SiO₂ (amorphous, surface OH: 4.1 nm⁻²), band of the symmetric C-H stretch of CH3 bonded to Si (2 modes per cell) at the reacting site after the step O-H* + SiMe3(OEt) → O-SiMe2(OEt)* + CH4, 1.5 nm² cell | DFT-PBEsol (remark: not checked against measurements; one small patch, and a learned potential made the glass; the product may have lower forms) | integrated IR absorption intensity per cell, polarised along the surface normal: 1.0 km/mol